Formula; Case; Method; Remark; Result
GaAs (gallium arsenide); O(As)-V(Ga) associate, charge -1, spin 1/2, about Cs symmetry, nucleus: As with 4 Ga at 2.45 to 2.47 Å, 4.16 Å from the atom with the most spin, mean of 2 alike, the lower in isotropic coupling's size of 2 such; DD-PBE0 on HSE06 geometries; the isotropic part lacks core polarization; "isotropic part of the ⁷⁵As hyperfine interaction 5.85 MHz; ⁷⁵As anisotropic HFCC (A∥ − A_iso)/2 8.55 MHz"
clean (110) facet of Mo; "reaction SiMe3(NEt2) → C7H18NSi* + H* (by C-H scission; SiMe3(NEt2) = (diethylamino)trimethylsilane), 1.12 nm² cell"; r2SCAN+rVV10; -; "transition-state Bader charge of the reacting Mo atom 0.21 e; transition-state Bader charge of the reacting C atom 0.09 e; transition-state Bader charge of the reacting H atom -0.19 e"
bare anatase TiO2(101) surface; ligand transfer O* + Hacac → O-H* + acac*, which hands acac to a top Ti atom (originally bonded to 5 O), 1.55 nm² cell; transition-state theory on HSE06-D3(BJ)//r2SCAN+rVV10; "not checked against measurements; a lower path may exist"; "log10 of the kinetic constant in s⁻¹ for the adsorbed molecule passing over the barrier at 150 °C 8.3; log10 of the kinetic constant in s⁻¹ for the adsorbed molecule passing over the barrier at 250 °C 9.2; log10 of the kinetic constant in s⁻¹ for the adsorbed molecule passing over the barrier at 350 °C 9.9"
F_O defect in a-In-Ga-O (In/Ga = 1/1); at an O site originally bonded to Ga at 2.02 Å, In at 2.09 Å, In at 2.17 Å, In at 2.33 Å, Fermi level at the conduction band minimum, against ½F2 and ½O2; DD-PBE0; "a learned potential made the glass; not checked against measurements; one site in one model; the ion has left its site, so it's more like an interstitial near a neutral vacancy"; formation energy at charge -1 -0.38 eV